Computed values

According to r2SCAN+U and HSE06, FeZrSbO6 (P312) has a highest polar longitudinal frequency of 754 cm-1. At the r2SCAN+U and HSE06 level, monoclinic Mn₂V₃O₈ (C2/m, No. 12) shows a highest polar longitudinal frequency of 817 cm-1. According to r2SCAN meta-GGA, CaGe2F6 (C2/c) has a highest polar longitudinal frequency of 607 cm-1. According to r2SCAN meta-GGA, trigonal YCuZnAs₂ (P3m1, No. 156) has a highest polar longitudinal frequency of 238 cm-1. According to r2SCAN meta-GGA, orthorhombic Na₂Zn₂Si₂O₇ (Ama2, No. 40) has a highest polar longitudinal frequency of 1046 cm-1. At the r2SCAN meta-GGA level, double perovskite Ca₂InNbO₆ shows a highest polar longitudinal frequency of 736 cm-1. At the r2SCAN+U and HSE06 level, triclinic MnNbF₆ (P1̄, No. 2) shows a highest polar longitudinal frequency of 664 cm-1. At the r2SCAN and r2SCAN+rVV10 level, Ca3Sb2 (Pnma) shows a highest polar longitudinal frequency of 227 cm-1.